{"compound": "Zr₅Rh₂Al₄", "space_group": "Pbam, #55", "method": "r²SCAN", "Zr-4d N(E_F) per eV per Zr atom": 0.53, "Rh-4d N(E_F) per eV per Rh atom": 0.26, "Al-3p N(E_F) per eV per Al atom": 0.16}
{"compound": "La₉AlGe₃S₂₁", "space_group": "R3, #146", "method": "r²SCAN", "E_form [eV atom⁻¹]": -1.92}
{"compound": "FeBrO₂", "space_group": "P2/c, #13", "method": "r2SCAN+U", "main component V_zz of the EFG tensor at Fe [×10²¹ V/m²]": 6.36, "η of the EFG at Fe": 0.01, "main component V_zz of the EFG tensor at Br [×10²¹ V/m²]": 135, "η of the EFG at Br": 0.07, "magnitude of C_Q(Br) [MHz]": 1005, "position of the highest-frequency peak in the bromine NQR spectrum [MHz]": 503}
{"compound": "MgCrB₄", "space_group": "P6/mmm, #191", "method": "r²SCAN", "mean combined spin moment of each Cr atom and the polarization it induces [Bohr magnetons]": 2.25}
{"compound": "KY₂Ti₂O₅S₂", "space_group": "P4/mmm, #123", "method": "r²SCAN", "shortest Ti–O bond length [Å]": 1.80, "shortest Y–O bond length [Å]": 2.29, "shortest Y–S bond length [Å]": 2.96, "shortest K–S bond length [Å]": 3.44}
{"compound": "Rb₃CeSc₂S₆", "space_group": "C2/m, #12", "method": "r2SCAN+rVV10", "net magnetization [Bohr magnetons per atom]": 0.08}
{"compound": "LuPd₂Ge", "space_group": "Pnma, #62", "method": "r²SCAN", "plasma frequency ω_p [eV]": 2.54, "RMS Fermi velocity [×10⁵ m/s]": 4.01, "product of electrical resistivity ρ and carrier mean free path λ [×10⁻¹⁶ Ω m²]": 32.5, "plasma frequency along the direction where it is lowest [eV]": 2.18, "largest principal plasma frequency [eV]": 3.12, "ρ_0λ along the best axis [×10⁻¹⁶ Ω m²]": 21.9}
{"compound": "CaIr₃Sn₂", "space_group": "P6/mmm, #191", "method": "r²SCAN", "real permittivity ε′ at 633 nm": -5.3, "optical dielectric constant (imaginary part, 633 nm)": 17}